DFT results

PBEsol gives Pb2HfSnO6 [P4/mmm] (at 10 GPa) an electron effective mass of 0.26 m0. PBE gives VWN2 [Pmm2] a heat of formation of -0.67 eV atom⁻¹. PBE predicts that GeSiO4 [Cmmm] (on the lattice of SnSiO4) (remark: doubtful) has a direction-averaged optical dielectric constant of 4.883 and a mean long-wavelength refractive index of 2.210. Experiment gives unstrained SiC (β, F-43m) a density of 3.2 g/cm³ (powder). PBEsol gives β-silicon carbide (+3% biaxial strain in the (001) plane) a volumetric mass density of 3.099 g/cm3, an average nearest-neighbour interatomic distance of 1.912 angstrom, a minimum first-shell coordination distance d_min of Si of 1.912 angstrom, a longest Si bond length in the first coordination shell of 1.912 angstrom and a strain component in the direction normal to (001) of -2.197 %.